[PET-OMat-S (machine-learned potential)] CaLaYCu6 in P6/mmm, No. 191 (remark: without LO-TO splitting): highest zone-center phonon frequency = 222 cm⁻¹
[PBEsol] NbMoAl6 in P4/mmm, No. 123: formation energy = -0.35 eV per atom
[PBEsol] Mg3Y3RhCuZn in P-62c, No. 190: volume = 20.8 Å³ per atom
[HSE06] Co3In2B2 in Cmmm, No. 65 (remark: doubtful): formation energy = 0.02 eV per atom